First-principles data

HfO2(-111) (monoclinic, clean surface), C atom (bonded to H and 2 C; one of 3 alike) of intact adsorbed pyridine, coverage 0.76 per nm² / r2SCAN ΔSCF on r2SCAN+rVV10 geometries (remark: its lab check passed, but had no case like this) / core-level C 1s binding energy (from the vacuum level of the adsorbate-free surface, calibrated to one measured line): 290.90 eV
the reaction Ru(acac)2(CO)2(g) + chd(g) → Ru(s) + cyclo[CH2CH2CH2CH2CHCH](g) + 3 C2H4(g) + 6 CO(g), acac: acetylacetonate, chd: 1,3-cyclohexadiene / ωB97M-V with measured sublimation enthalpies (remark: this method missed its lab check) / reaction enthalpy at 298 K: 4.75 eV
polar orthorhombic Hf0.5Zr0.5O2 (space group 29) with a cation-site Si fraction of 6.25%, (111) film at -1% biaxial strain, one quasi-random Hf15Zr15Si2O64 cell, single domain, axis 1 the long one and 3 along the polarization as counted from fluorite / DFT (PBEsol) (remark: not checked against measurements) / piezoelectric constant d33,f of a clamped film (along its normal): -4.65 pm/V
OH-terminated amorphous SiO2 (4.1 OH nm⁻²), MoO2Cl2 adsorbed on a full inhibitor layer of pivalic acid (bound by tBuCOOH + OH* → C5H9O2* + H2O; 2.8 per nm²), less one molecule per cell,, 1.45 nm² cell, gas at 10 Pa / transition-state theory on r2SCAN+rVV10 (remark: not checked against measurements; one patch of a glass that a learned potential made; the slab has a lower form; with estimated vibrations) / log10 of the equilibrium fractional coverage by the intact molecule, ignoring reactions (400 °C): -9.1
polar orthorhombic (Pca21) Hf0.5Zr0.5O2 with S on 3.12% of the anion sites, stress-free, one quasi-random Hf16Zr16O62S2 cell, lowest unconstrained path found for polarization reversal in 32 formula units / HSE06 on r2SCAN+rVV10 geometries / theoretical band gap (at the transition state): 4.1 eV
wurtzite-phase AlN in which 12.5% of the cations are replaced by magnesium and 12.5% by zirconium, with the substituents filling entire cation columns along the polar axis, stress-free, Al36Mg6Zr6N48 cell / r2SCAN+rVV10 (remark: this method missed its lab check) / electromechanical coupling kt²: 11.2 %
CH3C(CH2)CH2* dissociation to CH3C(CH)CH2* + H* on the Al3Sc(111) surface exposing both Al and Sc / rev-vdW-DF2 / C-H distance in the transition state (breaking bond): 1.43 Å / magnitude of the transition state's imaginary frequency (rigid slab): 688 cm-1 / net Bader charge on the adsorbate in the transition state: -1.79 e / zero-point correction to the forward barrier: -0.18 eV
a parallel bilayer of WSe2 sliding from AbA BcB to AbA CaC stacking, at +1% biaxial strain, sites lettered from the bottom, anions in capitals / r2SCAN+rVV10 (remark: not checked against measurements) / peak interlayer shear stress: 413 MPa / 2D elastic constant C11 of one layer: 123.1 N/m / 2D elastic constant C12 of one layer: 24.7 N/m
N-doped amorphous In-Zn-O (one N_O, In:Zn = 2:1), at an O site originally bonded to In at 2.11 Å, In at 2.14 Å, In at 2.16 Å, Zn at 2.39 Å / HSE06 hybrid DFT (remark: a learned potential made the glass; not checked against measurements, and a related check on crystals missed; a single hole may be bound too weakly; one site in one model) / effective correlation energy U: 0.32 eV
CH3C(O)2CHC(CH3)O adsorbed on Ir(211) / rev-vdW-DF2 (remark: this method missed its lab check) / formation energy (against CH4(g), H2O(g) and H2(g)): 4.16 eV
Na_i in amorphous La2Si2O7, Fermi level at mid-gap / r2SCAN meta-GGA (remark: not checked against measurements; a learned potential made the glass) / most stable charge state: 1 e
a Ge dangling bond (backed by two Ge and one O) with P in place of the Ge near the interface of HfO2 on Ge(001), 0.3 Å into the Ge from interface 2, the lower (001) face of Ge against HfO2 / HISS (remark: one site in one model; not checked against measurements) / passivation reaction energy (negative if exothermic) exchanging atoms with black P and Ge (Fermi level at mid-gap of Ge): -0.20 eV
clean (110) surface of molybdenum, C atom (in C4H4S; bonded to H and 2 C, and to Mo of the surface; C-C 1.43 Å, C-surface Mo 2.59 Å) of reacted thiophene (rearranged), coverage 0.89 per nm² / PBEsol ΔSCF on r2SCAN+rVV10 geometries (remark: not checked against measurements; other products may be lower) / core-level C 1s binding-energy shift (relative to C bonded to H and 2 C in gaseous thiophene, after adding the adsorbate-free surface's work function): -1.14 eV
gaseous HfCpF2, name: (cyclopentadienyl)difluorohafnium / ωB97M-V without VV10//ωB97X-D3(BJ) (remark: not checked against measurements) / mean static electronic polarizability: 13.7 Å³
amorphous InGaZnO4 quenched at 3 K/ps, O atom (neighbours Ga at 1.91 Å (which has 4 O), In at 2.20 Å (4 O), In at 2.22 Å (6 O), In at 2.25 Å (5 O); 2.92 Å from the defect) at an O vacancy holding two H (charge 0; as two H on metals; the missing O was bonded to 3 Ga; nearest metals Ga at 1.6 Å, Ga at 2.1 Å, Ga at 2.8 Å, Ga at 2.9 Å and Zn at 3.3 Å) / LAK ΔSCF on r2SCAN geometries (remark: not checked against measurements; a learned potential made the glass; includes a lasting rearrangement of the glass) / core-level O 1s binding-energy shift (relative to its element's mean in the defect-free film): 0.22 eV
AuAl (P2_1/m), randomly placed Al atoms on Au sites, 6.0 per 100 lattice sites, or 12% of the Au sites / DFT (PBEsol) (remark: the perfect host distorts too; a cell changed shape, which a film might not allow) / typical distance from Au to the nearest Au: 2.89 Å / typical distance from Au to the nearest Al: 2.57 Å / typical distance from Al to the nearest Al: 2.83 Å
interstitial H in amorphous In-Zn oxide (In:Zn = 1:5), 150-atom sample no. 4, Fermi level at the conduction band minimum, against ½H2 / HISS (remark: a learned potential made the glass; not checked against measurements; includes a lasting rearrangement of the glass) / formation energy at the most stable site (charge -1, as a hydroxyl beside two trapped electrons): 0.23 eV
InGaZnO4 (R3m) with Ge on 11.1% of the Zn sites (1.4×10²¹ cm⁻³), crystal with Ga and Zn in separate layers, periodic array of neutral dopants, at the undoped r2SCAN lattice, no spin-orbit coupling / HSE06 on r2SCAN geometries (remark: this method missed its lab check) / theoretical change in the band gap on doping (between the host-like band edges): -0.256 eV
CrO2I⁻ formation from gaseous CrO2I2 by electron-induced ion-pair dissociation with loss of I⁺ / r2SCAN-D4//ωB97X-D3(BJ) (remark: not checked against measurements; the double hybrid and the other functionals disagree; includes a large, rough spin-orbit shift) / thermochemical threshold energy at 0 K: 9.34 eV
NH2/NH-terminated β-Si3N4(0001) with 6.0 NH2 nm⁻² and 6.0 NH nm⁻², N atom (in F4H3MoN2; bonded to 2 H and N; donating an H bond to F) of the adsorbed product of the step N-MoF5* + N2H4 → N-MoF4(NHNH2)* + HF (earlier: MoF6 binds at N-H and loses F as HF), coverage 0.67 per nm² / PBEsol ΔSCF on r2SCAN+rVV10 geometries (remark: its lab check passed, but had no case like this; the product may have lower forms) / core-level N 1s binding energy (from the vacuum level of the adsorbate-free surface, calibrated to one measured line): 403.63 eV / core-level N 1s binding-energy shift (relative to the substrate's own line): 3.08 eV
gaseous Ir(hfac)(C2H4), name: (ethylene)(hexafluoroacetylacetonato)iridium / ωB97M-V//ωB97X-D3(BJ) / Ir 5d share of the extra electron's orbital in the relaxed anion: 77 % / Ir 6s share of the extra electron's orbital in the relaxed anion: 14 % / C 2p share of the extra electron's orbital in the relaxed anion: 6 % / root-mean-square radius of the extra electron's orbital in the relaxed anion: 1.4 Å
gas-phase dissociative electron attachment e⁻ + ZrCpH3 → ZrCpH2 + H⁻ / B2GP-PLYP-D3(BJ)//ωB97X-D3(BJ) (remark: not checked against measurements) / thermochemical threshold energy at 0 K: 2.53 eV
monoclinic (P21/c) ZrO2 with Ga on 6.25% of the cation sites and F on 3.12% of the anion sites, stress-free, one quasi-random Zr30Ga2O62F2 cell / DFT-LDA (remark: not checked against measurements) / energy relative to the polar Pca21 phase: -28.8 meV per formula unit
gaseous Ba(OH)⁺, singlet, cation of: hydroxobarium / ωB97X-D3(BJ) / Hirshfeld charge on the Ba atom: 1.34 e / Hirshfeld charge on the hydroxo ligand: -0.35 e